Computed values

At the r2SCAN+rVV10 with HSE06 band edges level, an Au (100)/LaN (100) stack (remark: this method failed a lab check: a barrier's change between two metals on one substrate) shows an n-SBH of -0.154 eV and a p-SBH of 0.796 eV. According to r2SCAN with HSE06 band edges, Ga on InAs(001) (remark: this method failed a lab check: a barrier's change between two contacts on one III–V crystal; this method failed a lab check: a barrier's change between two nitrides or other such compounds on Si or Ge) has an n-SBH of -0.308 eV and a p-SBH of 0.557 eV. At the r2SCAN+rVV10 with HSE06 band edges level, the Na (110)/Sr2TiO4 (001) interface shows an n-SBH of 0.246 eV. At the r2SCAN+rVV10 with HSE06 band edges level, the Pd (111)/PbWO4 (101) interface shows an n-SBH of 2.44 eV. According to r2SCAN+rVV10 with HSE06 band edges, an YMg (100)/BaO (100) stack (remark: this method failed a lab check: a barrier's change between two metals on one substrate) has an n-SBH of 0.0245 eV and a p-SBH of 3.20 eV. At the r2SCAN+rVV10 with HSE06 band edges level, a Pt (110)/BaSrTi2O6 (100) [perovskite (110)] stack, fit 2 (remark: this method failed a lab check: a barrier's change between two metals on one substrate) shows an n-SBH of 0.615 eV and a p-SBH of 2.69 eV. According to r2SCAN+rVV10 with HSE06 band edges, a NdB6 (111)/CdP2 (110) stack (remark: this method failed a lab check: a barrier's change between two metals on one substrate; 4f levels left out) has an n-SBH of 0.808 eV and a p-SBH of 1.31 eV. According to r2SCAN+rVV10 with HSE06 band edges, Fm-3m TiC(100) on P63mc AlN(10-10) (remark: this method failed a lab check: a barrier's change between two metals on one substrate) has an n-SBH of 2.70 eV and a p-SBH of 2.94 eV. At the r2SCAN+rVV10 with HSE06 band edges level, Pnma Ni2Si(100) on P61 In2Se3(10-10) (remark: this method failed a lab check: a barrier's change between two metals on one substrate) shows an n-SBH of 0.544 eV and a p-SBH of 1.32 eV. According to r2SCAN+rVV10 with HSE06 band edges, a Cu3Au (110)/CeO2 (110) stack (remark: this method failed a lab check: a barrier's change between two metals on one substrate) has an n-SBH of 0.755 eV and a p-SBH of 2.72 eV. At the r2SCAN+rVV10 with HSE06 band edges level, an YP (100)/RbF (100) stack (remark: this method failed a lab check: a barrier's change between two metals on one substrate) shows an n-SBH of 0.656 eV and a p-SBH of 7.09 eV. According to r2SCAN+rVV10 with HSE06 band edges, P63/mmc NbSe2(0001) on I-42d SiO2(110) (remark: this method failed a lab check: a barrier's change between two metals on one substrate) has an n-SBH of 3.46 eV and a p-SBH of 4.37 eV.